DFT results

Sc4In2AlN7 [Cm, #8], neutral indium monovacancy (site 2 of 2), 42-atom host supercell, chemical potentials taken from the elemental phases / DFT-LDA (remark: doubtful: it includes the strain energy of another functional's geometry) / formation energy 5.2 eV
BaLaNO [R3m, #160], neutral barium-on-lanthanum antisite defect, 28-atom host supercell, chemical potentials taken from the elemental phases / GGA-PBEsol / formation energy 2.7 eV
MgZr3C2 [P63/mmc], neutral Mg-on-Zr antisite (6-fold site), 36-atom cell, from the pure elements / r2SCAN meta-GGA / formation energy 3.4 eV
VWIr2 [P4/mmm, #123], neutral hydrogen interstitial, 32-atom host supercell, chemical potentials taken from the elemental phases / r2SCAN meta-GGA / formation energy 0.1 eV
Ni3AuIn2 [P-6m2, #187], neutral indium monovacancy (9-fold site), 36-atom host supercell, chemical potentials taken from the elemental phases / r2SCAN+rVV10 / formation energy 3.1 eV
CdGa2SiO6 [P-3m1], neutral Si-on-Ga antisite, 40-atom cell, from the pure elements / GGA-PBEsol (remark: doubtful) / formation energy -1.6 eV
Mg2Ag3In [Cmmm, #65], neutral silver monovacancy (next to 6 Ag, 3 In and 5 Mg), 36-atom host supercell, chemical potentials taken from the elemental phases / r2SCAN meta-GGA / formation energy 0.4 eV
Hf3Nb3TiC7 [Cm, #8], neutral carbon monovacancy (site 3 of 7), 42-atom host supercell, chemical potentials taken from the elemental phases / GGA-PBEsol / formation energy 0.2 eV
YAu2GaAl [P4/nmm, #129], neutral aluminum monovacancy, 30-atom host supercell, chemical potentials taken from the elemental phases / DFT-LDA (remark: doubtful: it includes the strain energy of another functional's geometry) / formation energy 2.6 eV
CaMnNiP2 [I-4m2, #119], neutral phosphorus monovacancy, 25-atom host supercell, chemical potentials taken from the elemental phases / GGA-PBEsol / formation energy 3.3 eV
Ag3TeS3 [P21/m], neutral S vacancy (site 1 of 3), 28-atom cell, from the pure elements / HSE06 hybrid DFT (remark: doubtful: it includes the strain energy of another functional's geometry) / formation energy 0.6 eV
Ba3Sc2WO9 [P-3m1, #164], neutral oxygen monovacancy (next to 2 Sc), 30-atom host supercell, chemical potentials taken from the elemental phases / r2SCAN+rVV10 / formation energy 6.4 eV